DFT results

Q: What does HSE06 ΔSCF on r²SCAN+rVV10 geometries give for a C atom (in C8H20N2OTa; bonded to 3 H and C; one of 5 alike) of the adsorbed product of the step O-Ta(NtBu)(NEt2)2* + H2O → O-Ta(NtBu)(NEt2)(OH)* + HNEt2 (earlier: Ta(NtBu)(NEt2)3 binds at O-H and loses NEt2 as HNEt2) on hydroxyl-covered hexagonal La2O3(0001) bearing 10.0 OH groups per square nanometer (at a coverage of 0.83/nm²) (remark: its lab check passed, but had no case like this; one of several forms of this termination; the surface is metastable, as it has a lower form; the product may have lower forms; a little less sure, as it converged slowly)?
A: The core-level C 1s binding energy (from the vacuum level of the adsorbate-free surface, calibrated to one measured line) is 288.39 eV.

Task: estimate the r2SCAN result for an O atom (bonded to 1 In and 2 Ga; 2.88 Å from the defect) at an O vacancy (charge 0; the missing O was bonded to 2 In and 2 Ga; nearest metals In at 1.7 Å, Ga at 1.7 Å, In at 2.1 Å, Ga at 2.9 Å and Ga at 3.6 Å) in amorphous oxide of In and Ga in the atomic ratio 2:1 (remark: such values missed their lab check; a learned potential made the glass; includes a lasting rearrangement of the glass).
Answer: quadrupole coupling C_Q of ¹⁷O 4.97 MHz and field-gradient asymmetry η 0.36

Task: estimate the r²SCAN+rVV10//rev-vdW-DF2 result for CH3CHI on Mo(110) with 8.9 preadsorbed Cl atoms per nm² (simulation cell of 1.12 nm² in the surface plane) (remark: the same calculation in rev-vdW-DF2 missed its lab check on clean surfaces; the layer rearranges into a higher form than its reference, and a lower one may exist).
Answer: formation energy (against CH4(g), HI(g) and H2(g)) 2.61 eV

Task: estimate the PBE0-D3(BJ)/SMD//B3LYP-D4 with 12 explicit outer waters result for the aqueous equilibrium [VO(H2O)5]²⁺ + C6H4O2²⁻ ⇌ [VO(C6H4O2)(H2O)3] + 2 H2O (ligand, in any protonation state: catecholate) (remark: the same calculation in ωB97M-V/SMD missed its lab check; the method's mean absolute error on like measurements is 3.3 log units; a structure keeps a stray imaginary mode).
Answer: log10 of the binding constant at 25 °C 23.0

Q: What does r²SCAN+rVV10 on rev-vdW-DF2 geometries give for an ordered monolayer of the amine C12H27N (R-NH2 → RNH2*, R = dodecyl) on bare Al(111) (4.15 molecules per nm², 2 per cell) (remark: not checked against measurements; a thicker slab binds a little more weakly)?
A: The reaction energy per molecule (from the uncoated surface and the gas, negative if favourable) is -1.59 eV.

Q: What does transition-state theory with Eckart tunneling on r²SCAN-D4//ωB97X-D3(BJ) give for the vapor-phase ligand metathesis of GeH4 with BCl3 giving GeH3Cl and BHCl2 (remark: not checked against measurements)?
A: The log10 of the rate constant in cm³ molecule⁻¹ s⁻¹ (100 °C, high-pressure limit) is -27.4, the log10 of the rate constant in cm³ molecule⁻¹ s⁻¹ (200 °C, high-pressure limit) is -24.3, the log10 of the rate constant in cm³ molecule⁻¹ s⁻¹ (300 °C, high-pressure limit) is -22.2 and the log10 of the rate constant in cm³ molecule⁻¹ s⁻¹ (400 °C, high-pressure limit) is -20.7.

Task: estimate the LC-ωPBE-D3(BJ)/SMD//B3LYP-D4 result for Mo–O bond cleavage in MoO2(OH)-OMoO2OH (a cluster model of MoO3) by HF2⁻ in aqueous solution (no additional explicit waters, 1 M etchant, path with the incoming group binding the metal first) (remark: this method missed its lab check; the change with temperature is unreliable; another path, with a much lower barrier, may be taken instead; the metal has fewer neighbors than in many solids, so may react far more easily than its film; the metal may hold too few waters; with so few waters the barrier may be far off; ωB97M-V's barriers on metals are below measured ones; forms with a further bridge, which can be much lower, were left out).
Answer: log10 of the Eyring rate per bond in s⁻¹ (80 °C, 1 mol/L of etchant) 10.6

Q: What does PBEsol on HSE06 geometries give for an Y_Ti center in rutile TiO2 (P42/mnm) (charge 0, spin 1/2, about C1 symmetry, nucleus: O with 3 Ti at 1.95 to 1.99 Å, 2.73 Å from the atom with the most spin)?
A: The isotropic ¹⁷O hyperfine coupling a is -4.14 MHz, the axial ¹⁷O hyperfine coupling b (A∥ = a + 2b) is -6.30 MHz and the net spin on the atom (in its Voronoi cell) is 0.039 electrons.

Q: What does LAK on r²SCAN geometries give for an O atom (bonded to 2 In and 1 Ga; 2.67 Å from the defect) at interstitial H (charge -1; as H on metal; nearest metals In at 1.8 Å, In at 2.2 Å, In at 2.5 Å, Ga at 3.0 Å and Ga at 3.2 Å) in amorphous oxide of In and Ga in the atomic ratio 1:1 (remark: such values missed their lab check; a learned potential made the glass; usually not the lowest form at this charge)?
A: The quadrupole coupling C_Q of ¹⁷O is 4.53 MHz.

Task: estimate the r²SCAN+rVV10 result for the reaction TiCl3* → TiCl2* + Cl* (further dissociation; following TiCl4 → TiCl3* + Cl*; the grafted Ti is bonded to three Pt of the surface) on adsorbate-free Pt(111) (1.07 nm² slab cell) (remark: its electronic state is in doubt; the saddle covers only part of the step; the saddle may be that of another motion).
Answer: zero-point correction to the activation barrier 0.00 eV

Task: estimate the r2SCAN result for an In atom (bonded to 5 O at 2.05 to 2.19 Å) in amorphous multicomponent oxide with In, Ga and Zn cations in a mole ratio of 1:4:1 (no defects, quench #7) (remark: such values missed their lab check, which had only other elements; a learned potential made the glass).
Answer: quadrupole coupling C_Q of ¹¹⁵In -137 MHz and field-gradient asymmetry η 0.69

Q: What does r²SCAN+rVV10 give for (001)-oriented polar orthorhombic Hf0.5Zr0.5O2 (space group Pca2_1) between short-circuited (110)-oriented molybdenum electrodes (film of 8 cation layers, cation-ordered alloy, lattice-matched bcc Mo, sharp interfaces and a single domain, cubic fluorite as the P = 0 reference, upward polarization, one extra H atom between bottom-counted cation planes 6 and 7, areal density (1/79) Å⁻², no net charge in the cell, plane numbering starting at the interface P points away from) (remark: not checked against measurements)?
A: The mean cation Bader charge in cation plane 7 is 2.66 e and the mean cation Bader charge in cation plane 8 is 2.23 e.

Q: What does HSE06 give for P21/c HfO2 with 6.25% of the cations replaced by Sr and 12.5% by Ta (stress-free, Hf26Ta4Sr2O64 SQS supercell, one configuration) (remark: not checked against measurements)?
A: The computed band gap (counting any defect levels) is 5.19 eV.

Q: What does LDA give for AbC AcB-stacked ZrSSe on PtSe2, with ZrSSe ordered S-Zr-Se from the bottom (stacking sequence read from the bottom up, capital letters denote anions, lattice-matched by strain) (remark: not checked against measurements)?
A: The interlayer spacing between the facing atomic planes is 2.890 Å, the electrostatic potential step (vacuum above minus below) is 82.3 mV, the interlayer shear mode of rigid layers is 11.5 cm-1 and the interlayer breathing mode of rigid layers is 28.2 cm-1.

Q: What does HSE06-D3(BJ)//r²SCAN+rVV10 give for the etch step (*Ge)2(*SiH)Ge• + CF4(g) → (*Ge)2(*SiH)GeF + CF3(g) (the dangling bond taking F from CF4) on dimerized Si0.5Ge0.5(100)-(2×1) with all dimer atoms singly capped by hydrogen (periodic slab with a lateral area of 1.22 nm²) (remark: not checked against measurements; one random arrangement of the alloy)?
A: The adsorption energy before reaction (negative if bound) is -0.14 eV, the reaction energy (from the separated reactants to the separated products) is 0.77 eV, the reaction energy (from the separated reactants to the adsorbed products, before desorption) is 0.61 eV and the desorption energy of the gaseous product is 0.16 eV.

Q: What does LAK on r²SCAN geometries give for an O atom (bonded to 2 In and 1 Zn; to 3 In and 1 Zn without the defect; 3.30 Å from the defect) at an O vacancy (charge 0; the missing O was bonded to 1 In and 3 Zn; nearest metals In at 1.5 Å, Zn at 1.9 Å, Zn at 2.2 Å, Zn at 2.9 Å and Zn at 3.3 Å) in amorphous oxide of In and Zn in the atomic ratio 1:1 (remark: such values missed their lab check; a learned potential made the glass; the sign means little, as η is near 1)?
A: The quadrupole coupling C_Q of ¹⁷O is -2.90 MHz.